Simulation summary

At the optB88-vdW level, Ba2CoGe [R3m] (remark: doubtful: it includes the strain energy of another functional's geometry) shows a formation energy from the elements of -0.3 eV per atom.
At the DFT (r2SCAN) level, the Pt-Ag-Au compound Pt$_{2}$Ag$_{5}$Au$_{5}$ [#51] ((2+2) SL) shows a formation energy from the elements of 0.0 eV per atom.
At the WC level, the Ti-W compound TiW [#221] shows a formation energy from the elements of 0.1 eV per atom.
According to DFT (LDA), the Ti-V compound Ti$_{5}$V [#189] (remark: doubtful: it includes the strain energy of another functional's geometry) has a formation energy from the elements of 0.1 eV per atom.